Calculated properties

Crystal & Symmetry & Theory & Energy above hull [meV/atom] & Cohesive energy [eV/atom] & Density [g/cm³] & Formation energy with spin-orbit coupling [eV/atom] \\
\hline
cesium protactinium telluride Cs$_3$PaTe$_4$ & Cmmm & r²SCAN+rVV10 & 49 & 3.60 & 5.09 & -1.210 \\